| Crystal | Symmetry | Method | ΔE_f [eV/atom] |
|---|---|---|---|
| OsY3Zn2 | P4/mmm, no. 123 | DFT-r2SCAN | -0.35 |
| BaAuZn2Ga | I4mm | r2SCAN+rVV10+SOC | -0.46 |